Simulation summary

compound  symmetry  functional  elastic constant C44 [GPa]  isotropic Poisson ratio (VRH)  polycrystalline P-wave velocity [km s⁻¹]  vt (polycrystal) [km s⁻¹]  Debye temperature derived from elastic moduli [K]
BaCdTe2  I-4m2  SevenNet-l3i5 (machine-learned potential)  7.22  0.349  2.796  1.346  135.1